Re diffusion along the coincidence interface of Mo(110) with Ti-terminated TiN(111), matched at 14:13 surface cells, rotated by 0.8°, TiN strained by 0.2% and -2.7% / RPBE (remark: the same calculation in r2SCAN missed its lab check; an idealized interface; may depend on the cell's width) / migration barrier of the Re interstitial or interstitialcy (along [-111]): 0.65 eV / migration barrier of the Re interstitial or interstitialcy (along [1-12]): 0.65 eV